PBEsol + Landauer transport gives Mo at the Σ11 (113)[1$\bar{1}$0] symmetric tilt grain boundary in fcc Ir (substitutional (Ir replaced), solute loading 1.17 atoms per nm²) (remark: the same calculation in r2SCAN missed its lab check on pure metals' clean boundaries; the solute hardly binds there; the solute's site lies off the boundary plane; may not be converged) a specific resistance added to the clean boundary's of 0.057 fΩ m², a specific resistance of 0.335 fΩ m², a mean electron reflection probability of 40.8 % and a Landauer conductance per area of 1.215 ×10¹⁵ S/m².
HSE06-D3(BJ)//r²SCAN+rVV10 gives the reaction O-H* + Hf(MeCp)2Me2 → O-Hf(MeCp)Me2* + MeCpH (Hf(MeCp)2Me2 = dimethylbis(methylcyclopentadienyl)hafnium) on amorphous HfO$_2$ with 6.7 OH/nm² (simulation cell cross-section 1.19 nm²) (remark: not checked against measurements; one patch of a glass that a learned potential made) a reaction energy (from the separated reactants to the adsorbed products) of -1.42 eV, a reaction energy (from the separated reactants to the separated products) of -0.51 eV and a desorption energy of the gaseous product of 0.92 eV.
r²SCAN on HSE06 geometries predicts that Al on Si's site next to interstitial F in α-quartz SiO2 [P3221] (charge +1, spin 1/2, about C1 symmetry, nucleus: F with 1 O at 1.41 Å, part of the defect, 2.98 Å from the atom with the most spin) (remark: a lower, rearranged state exists; HSE06, which gave the structure, may spread the hole too far) has a net spin on the atom (in its Voronoi cell) of -0.001 electrons.
a collision-limit estimate on PBE0-D3(BJ) predicts that the gas-phase reaction WF3Cl3 → WF2Cl3 + F (remark: not checked against measurements) has a log10 of an upper bound on the high-pressure rate constant in s⁻¹ (200 °C) of -25.2, a log10 of an upper bound on the high-pressure rate constant in s⁻¹ (300 °C) of -17.8 and a log10 of an upper bound on the high-pressure rate constant in s⁻¹ (400 °C) of -12.5.
LAK on r²SCAN geometries gives a Ga atom (bonded to 4 O; 3.60 Å from the defect) at an O vacancy holding two H (charge +2; as one H on metal and a hydroxyl; the missing O was bonded to 2 In and 1 Ga; nearest metals Ga at 1.9 Å, In at 2.3 Å, In at 2.3 Å, Ga at 3.6 Å and In at 3.7 Å) in amorphous In-Ga oxide (In:Ga = 1:1) (remark: such values missed their lab check; a learned potential made the glass) a quadrupole coupling C_Q of ⁷¹Ga of 7.1 MHz.
r²SCAN gives an O atom (bonded to 1 In, 2 Ga and 1 Zn at 1.82 to 2.21 Å) in amorphous InGaZnO$_4$ cooled from the melt at 270 K/ps (defect-free, melt-quenched sample 7) (remark: such values missed their lab check; a learned potential made the glass) a quadrupole coupling C_Q of ¹⁷O of 3.52 MHz and a field-gradient asymmetry η of 0.88.
r²SCAN+rVV10 predicts that monoclinic (P21/c) ZrO2 with Gd on 6.25% of the cation sites and compensating vacancies on 1.56% of the O sites (clamped to the polar phase's (001) plane at +1% biaxial strain, in its own lowest orientation, one quasi-random Zr30Gd2O63 cell) has a mean Born effective charge of Gd of 3.97 e, a mean Born effective charge of Zr of 5.26 e and a mean Born effective charge of O of -2.63 e.
PBEsol on r²SCAN+rVV10 geometries gives a rutile TiO$_2$ supercell (16 formula units) containing 1 oxygen vacancy and 2 Er substituting for Ti (stress-free P1 cell, most stable atomic arrangement found, axes from the ideal rutile unit cell (a ≤ b)) (remark: not checked against measurements; the rutile cell can't hold a distortion that may lower it) a mean Born effective charge of Ti along a of 5.64 e, a mean Born effective charge of Ti along b of 5.60 e, a mean Born effective charge of Ti along c of 6.69 e, a mean Born effective charge of Er along a of 4.13 e, a mean Born effective charge of Er along b of 4.16 e and a mean Born effective charge of Er along c of 4.88 e.
PBE0-D3(BJ)/SMD//B3LYP-D4 gives the reaction HF + Hf(OH)$_3$(NHHf(OH)$_3$) → Hf(OH)$_3$(NH$_2$) + HfF(OH)$_3$ in aqueous solution (1 molar in pure water, molecules treated as undissociated, explicit solvent omitted) (remark: checked against only a few measurements; the continuum hydrates HF too weakly) a Gibbs energy of reaction at 25 °C of -107.6 kJ/mol.
ωB97M-V//ωB97X-D3(BJ) predicts that the gas-phase ion-pair formation e⁻ + Ta(NtBu)(NH2) → Ta(NH2)⁻ + NtBu⁺ (rearranged) + e⁻ (remark: not checked against measurements) has a thermochemical threshold energy at 0 K of 11.57 eV.
PBE0-D3(BJ)//ωB97X-D3(BJ) predicts that H⁻ production by DEA to gas-phase InHBr with InBr as the neutral fragment (remark: not checked against measurements) has a thermochemical threshold energy at 0 K of 0.23 eV.
r²SCAN+rVV10//rev-vdW-DF2 gives cyclo[CCH$_2$CH$_2$CHCHCHCH$_2$CH](ads) on Rh(211) (remark: the same calculation in rev-vdW-DF2 missed its lab check; the slab's lower magnetic state isn't used) a formation energy (against CH4(g) and H2(g)) of 6.77 eV.